F/a-Al2O3 at 7.2 F atoms nm⁻², surface Al atom (bonded to 2 F and O, and to F of the adsorbate; 0.2 Å below the adsorbate-free surface's top heavy atom) beside intact adsorbed BF3, coverage 0.90 per nm² by HSE06 ΔSCF on r2SCAN+rVV10 geometries (remark: its lab check passed, but had no case like this; one small patch, and a learned potential made the glass; the surface is metastable, as it has a lower form; its calibration, in a metal, may not carry over; a bond of the surface opens) → Al 2p3/2 BE (vs. E_vac of the adsorbate-free surface, one-point calibration to experiment) 81.34 eV